Simulation summary

Zn4AlPS4 (space group I-4) was studied in r2SCAN, averaged at 300 K, where its mean hole mass equals 1.09 mₑ.
Within PBE, averaged at 300 K, BaAu2GeSe4 (space group I222) is found to have a mean hole mass of 0.57 mₑ.
Within a calculation of effective masses (r2SCAN on HSE06's structure, without spin-orbit coupling), zinc antimonate (space group P-31m) is found to have a mean hole mass of 3.46 mₑ, a density-of-states mass of the electrons of 0.26 mₑ, an electron mass in the lightest direction of 0.25 mₑ, an electron mass in the heaviest direction of 0.30 mₑ, an electrons' distance to the next band at their edge of 4.19 eV and a density-of-states mass of the holes of 10.49 mₑ.
demicheleite-(I) (BiSI) (space group Pnma) was studied in r2SCAN+D4, averaged at 300 K, where its mean hole mass equals 1.36 mₑ.